Simulation summary

When a surface Ru atom (bonded to O and 9 Ru, and to O of the adsorbate; 1.1 Å below the adsorbate-free surface's top heavy atom; one of 4 alike) beside reacted O2 (split into 2 × O (on Ru)) on O-precovered Ru(0001) (0.25 ML, hcp sites, 2×2) (areal coverage of 0.99 per square nanometer) is calculated with r2SCAN on r2SCAN+rVV10 geometries (remark: other products may be lower), the Bader charge of Ru (ground state) is 0.45 e, the Bader charge of Ru (with the core hole, counting its charge) is 0.12 e and the range of the initial-state Ru 3d5/2 shifts over the like atoms (highest less lowest) is 0.06 eV.